First-principles data

| Crystal | System | Functional | Remark | Result |
|---|---|---|---|---|
| F-exchanged β-Si3N4(0001) (6.0 NH2 and 6.0 NH per nm², 4.0 NH2→F exchanges per nm²) | one impact of a neutral 50 eV Ar atom, incident along the normal, on a line that passes 1.43 Å from F 0.2 Å below the top and 1.64 Å from H 0.8 Å below the top, slab at 0 K, depths below the host's highest atom, negative above it | r2SCAN molecular dynamics | one trajectory, not a mean | r(projectile–nearest atom) at t = 0.8 fs 3.22 Å; r(projectile–nearest atom) at t = 5 fs 2.65 Å; r(projectile–nearest atom) at t = 9.2 fs 2.15 Å; r(projectile–nearest atom) at t = 13.4 fs 1.79 Å; r(projectile–nearest atom) at t = 17.8 fs 1.75 Å; r(projectile–nearest atom) at t = 23.7 fs 1.57 Å |
| α-quartz SiO2(0001), 9.7 geminal silanols/nm², after OH → Cl exchange of 6.3 per nm² | one impact of a neutral 50 eV Ar atom, incident along the normal, on a line that passes 1.52 Å from Cl 0.7 Å above the top and 1.33 Å from O 2.2 Å below the top, slab at 0 K, depths below the host's highest atom, negative above it | r2SCAN molecular dynamics | one trajectory, not a mean | r(projectile–nearest atom) at t = 0.8 fs 3.68 Å; r(projectile–nearest atom) at t = 5 fs 3.10 Å; r(projectile–nearest atom) at t = 9.2 fs 2.56 Å; r(projectile–nearest atom) at t = 13.4 fs 2.10 Å; r(projectile–nearest atom) at t = 17.7 fs 1.83 Å; r(projectile–nearest atom) at t = 22.2 fs 1.90 Å |